Simulation summary

## Sr4PbSe5 (space group I4/mmm)
DFT (r2SCAN) results
hole mass (harmonic mean over directions): 0.246 m_e

## monoclinic Sr-Ni-In compound SrNi₂In₂ (space group #12)
DFT (r2SCAN) results
lowest optical phonon at the zone centre (negative if imaginary): 94.77 cm⁻¹

## cubic Nb-Ru compound Nb₃Ru (space group #223), uniaxial strain ∥ [111]: -0.5%
DFT (PBEsol) results
calculated band gap: 0.00 eV

## orthorhombic MnFeGe (manganese iron germanide) (space group #59), biaxial ε_∥ = +2.4%, (001) plane
PBEsol+DMFT results
largest lasting moment of a d shell in the paramagnet: 2.886 μB
largest instantaneous moment of a d shell: 3.200 μB

## Sc5IrIn4 (space group P4/mmm), +0.5% biaxial strain in the (001) plane
vdW-DF-C09 results
density of states within about 0.2 eV of the Fermi level: 0.793 states/eV per atom

## MgCu3S2Se2 (space group R3m)
DFT (PBEsol) results
volume: 19.5 Å³ per atom

## PtCu5Al (space group R3m)
hybrid DFT (HSE06) results
calculated band gap: 0.00 eV

## cubic Co-Ta compound CoTa (space group #221)
MS1 results
remark: not the ground state
density of states within about 0.2 eV of the Fermi level: 0.359 states/eV per atom
mean Fermi velocity: 4.885 10⁵ m/s
spin polarisation near the Fermi level: 27.00 %
largest spin moment on one atom: 1.626 μB

## tetragonal SnGeSi₄N₈ (space group #82)
GFN1-xTB (tight binding) results
lowest optical phonon at the zone centre (negative if imaginary): 110.3 cm⁻¹

## Ni4Rh (space group I4/m)
SevenNet-l3i5 (machine-learned potential) results
elastic constant C44: 106.5 GPa
Poisson's ratio (Hill average): 0.352
longitudinal speed of sound in a polycrystal: 5.955 km/s
transverse speed of sound in a polycrystal: 2.847 km/s
elastic Debye temperature: 419.9 K

## hexagonal Mg-Ru-Pd-Pb compound Mg₃RuPd₂Pb₃ (space group #189)
PET-OMAD-S (machine-learned potential) results
bulk modulus: 86 GPa

## Lu4AsSb2Bi (space group P2/m)
MACE-MPA-0 (machine-learned potential) results
volume: 27.3 Å³ per atom